Computed values

## Ir(111) (clean), band of the skeletal bend at N bonded to two C and two Ir (mixed with the rock of CH3 bonded to N; the highest in wavenumber of 3 such; one mode per cell) at the reacting site after the step Hf(NMe2)4 → Hf(NMe2)3* + NMe2*, 1.0 nm² per periodic cell
r2SCAN+rVV10 results
remark: not checked against measurements; the product may have lower forms
IIR per cell (E ⊥ surface): 0.0 km/mol

## unmodified gold (111), ordered monolayer of the sulfonic acid C12H26O3S (R-SO3H → RSO3* + ½ H2, R = dodecyl)
rev-vdW-DF2 results
remark: this kind of calculation missed its lab check; without the herringbone reconstruction
molecular areal density of lowest energy per molecule (candidates 3.43, 3.92 and 4.58): 4.58 molecules/nm²

## β-Si3N4(0001) with 6.0 NH2 and 6.0 NH per nm², band of the antisymmetric C-H stretch of CH3 bonded to N (the lower in wavenumber of 2 such; 2 modes per cell) at the reacting site after the step N-H* + Mo(NtBu)2(NMe2)2 → N-Mo(NtBu)2(NMe2)* + HNMe2, 1.5 nm² cell
r2SCAN+rVV10 results
remark: such values missed their lab check in r2SCAN+rVV10; the product may have lower forms
intensity-weighted mean harmonic frequency: 2988 1/cm
Morse-corrected vibrational frequency: 2849 1/cm
harmonic band position after H → D exchange: 2209 1/cm

## H-decorated V_Ga near the Al2O3/GaN(0001) interface, 3.4 Å from the Al2O3/Ga-face GaN(0001) interface (interface 1), on the GaN side
TASK results
remark: one site in one model; the same calculation in HSE06 missed its lab check
(-1/-2) charge transition level above the VBM of GaN: 1.33 eV